Computed values

formula, symmetry, case, functional, remark, result, experiment
Mg2RhAl3, P63/mmc, "(10-10) surface, 9.1 Å film", r2SCAN meta-GGA, -, average nearest-neighbor distance 2.708 Å; film thickness (nucleus to nucleus) 7.723 Å; minimum atomic pair distance r_min 2.563 Å, -
Ta2W2S3Se5, Pm, "neutral W vacancy (next to 1 S and 5 Se), 24-atom cell", r2SCAN+SOC, -, mean density of states in a window of roughly ±0.4 eV centred on EF 0.442 states/eV per atom, -
trigonal Mo2 Se2 Te4 V1, No. 156, "Bi_{Se} center (site 1 of 2), 1 out of 8", r2SCAN+rVV10, -, ΔE_sub 1.7 eV, -
trigonal Hg2 Mg1 S8 Zn5, No. 156, "Sb_{Zn} center (site 4 of 5), 1 out of 15", r2SCAN+rVV10, -, M_tot per cell 1 μ_B; max. atomic spin moment ms 0.315 μ_B, -
orthorhombic dicalcium stannate, No. 55, "Te_{Ca} center, 1 out of 8", r2SCANh, -, calculated largest energy gap near the Fermi level 2.650 eV; calculated E_LUMO − E_HOMO 2.650 eV, undoped Ca2SnO4 (Pbam): band gap = 5.05 eV
Zr2TiMnS6, R3, "Co substituting for Mn, 1 in 4", HSE06 hybrid DFT, doubtful, M_tot per cell 10 μ_B; max. atomic spin moment ms 4.316 μ_B, -
monoclinic As1 Ge1 Se1, No. 12, "sheet, 1-layer-thick film", r2SCAN+D3(BJ)-ATM, -, E_vac − E_CBM 4.0 eV, -
Cu4 Pd1 Zn5, -, "(110) film, ca. 8 Å thick, outermost zinc exchanged for magnesium", HSE06 hybrid DFT, -, E_vac − EF 4.0 eV, -
tetragonal Ca1 F4 Pd1, No. 140, "Sr_{Ca} center, 1 out of 4", GW (G0W0@r2SCAN), -, calculated E_LUMO − E_HOMO 4.813 eV, -
tetragonal Ga1 Mn2 W1(110) slab, No. 123, 4.2-Å-thick slab, r2SCAN meta-GGA, doubtful, E_vac − EF 4.8 eV, -
Sr3Ag3Zn7Ga, P1, close pair, r2SCAN meta-GGA, doubtful: the reference from which the result counts may be unsound, pair interaction energy E_int (negative values indicate attraction) 0.038 eV, -
cubic Al4 Nb1 Zr1, No. 216, "Va_{Nb}⁰ center, cell size N_atoms = 24", optB88-vdW, -, mean density of states in a window of roughly ±0.4 eV centred on EF 0.533 states/eV per atom, -
hexagonal tantalum monocarbide, No. 189, -, vdW-DF-C09, -, mean density of states in a window of roughly ±0.4 eV centred on EF 0.580 states/eV per atom, -
Ta7Mo, P-1, "neutral C interstitial, 32-atom cell, Ta-rich", DFT (PBEsol), -, defect formation energy -1.0 eV, -
hexagonal Cl1 Sb1 Se1, No. 186, "sheet, 3 layers thick", SCAN, doubtful, E_vac − E_CBM 6.7 eV, -
tetragonal Co1 Pd3(110) slab, No. 123, 5.7-Å-thick slab, HSE12s, -, total magnetic moment per atom 0.8 μB/atom, -
rhombohedral silver orthotellurate, No. 148, "Va_{Ag}⁰ center, cell size N_atoms = 26", optB88-vdW, "doubtful: the moment doesn't fit the electron count, so bands are partly filled on this k-mesh", M_tot per cell 0.526 μ_B; max. atomic spin moment ms 0.039 μ_B, -
cubic V3 W1, No. 225, -, SG4, -, mean density of states in a window of roughly ±0.4 eV centred on EF 1.370 states/eV per atom, -
tetragonal Co2 Si2 Zr1, No. 139, -, HSE06 hybrid DFT, -, mean density of states in a window of roughly ±0.4 eV centred on EF 0.297 states/eV per atom, -
CaF2-type nickel disilicide, -, "Mo_{Ni} center, 1 out of 16", rVV10, doubtful, mean density of states in a window of roughly ±0.4 eV centred on EF 0.336 states/eV per atom, -
monoclinic C4 Ge2 Si5 Sn1, No. 6, -, r2SCAN meta-GGA, -, a-axis length 6.091 Å; lattice parameter b 3.240 Å; unit-cell edge length c 8.543 Å, -
cubic Al1 Cu1 Hf1 Rh1, No. 216, "Nb_{Hf} center, 1 out of 8", HSE06 hybrid DFT, doubtful: it includes the strain energy of another functional's geometry, ΔE_sub 0.8 eV, -
Co2Ni3Al2, C2/m, "(110) surface, 9.8 Å film", HSE06 hybrid DFT, "doubtful: the run may have ended in a false, metastable or unconverged electronic or spin state", mean density of states in a window of roughly ±0.2 eV centred on EF 0.215 states/eV per atom; spin polarization around the Fermi energy 22.13 %; max. atomic spin moment ms 2.078 μ_B, -
NbTa3C2, C2/m, -, DFT (PBEsol), -, heat of formation -0.6 eV per atom, -
monoclinic cobalt digermanide(100) slab, No. 12, 7.2-Å-thick slab, DFT-LDA, -, calculated band-gap energy 0.0 eV, "bulk CoGe2 (phase not stated): band gap = 0 eV (metallic, no gap)"
Au5CuSn6, P-31m, -, MACE-MPA-0 (machine-learned potential), -, elastic stiffness c44 18.02 GPa; Voigt-Reuss-Hill Poisson ratio ν_VRH 0.397; polycrystalline longitudinal elastic wave velocity vl 3.009 km/s; transverse acoustic velocity vT in polycrystalline form 1.245 km/s; ΘD (elastic) 147.1 K, -
Zr2TiGa2, P4/mbm, "(101) surface, 11.6 Å film", HSE06 hybrid DFT, -, mean density of states in a window of roughly ±0.2 eV centred on EF 0.433 states/eV per atom; spin polarization around the Fermi energy -2.15 %; max. atomic spin moment ms 1.453 μ_B, -
monoclinic Al1 Nb1 O8 Sc1 Ta1, No. 8, -, SevenNet-l3i5+D3(BJ) (machine-learned potential), -, Voigt–Reuss–Hill shear modulus 55.30 GPa; Hill Young's modulus EH 149.7 GPa; maximum zone-centre vibrational frequency of the computational cell 897.0 cm⁻¹; energy relative to the composition-weighted average of Al2TaNbO8 and Sc2TaNbO8 in their Cm forms 29.34 meV/atom; Voigt-Reuss-Hill Poisson ratio ν_VRH 0.353; polycrystalline longitudinal elastic wave velocity vl 6.940 km/s, -
tetragonal Al1 Fe1 Ru2, No. 123, -, r2SCAN meta-GGA, -, a-axis length 4.183 Å; unit-cell edge length c 2.980 Å, -
tetragonal Ba1 Pd1 Si3(100) slab, No. 107, 6.6-Å-thick slab, HSE06 hybrid DFT, -, mean density of states in a window of roughly ±0.2 eV centred on EF 0.481 states/eV per atom, -
monoclinic Al2 As2 Ga5 N5, No. 8, -, vdW-DF, -, mean density of states in a window of roughly ±0.4 eV centred on EF 0.051 states/eV per atom, -
orthorhombic Cd3 Mg1 S2 Se2, No. 38, "Sb_{Se} center, 1 out of 8", r2SCAN+D3(BJ)-ATM, doubtful, M_tot per cell 0.333 μ_B; max. atomic spin moment ms 0.097 μ_B, -